{"formula": "ordered Hf₂In₀.₅Ga₀.₅P", "sg": "P6̄m2", "xc": "r2SCAN meta-GGA", "Hf 5d partial density of states at the Fermi level per eV per Hf atom": 0.50, "In 5s partial density of states at the Fermi level per eV per In atom": 0.008, "In 5p partial density of states at the Fermi level per eV per In atom": 0.13, "Ga 4s partial density of states at the Fermi level per eV per Ga atom": 0.014, "Ga 4p partial density of states at the Fermi level per eV per Ga atom": 0.25, "P 3p partial density of states at the Fermi level per eV per P atom": 0.031}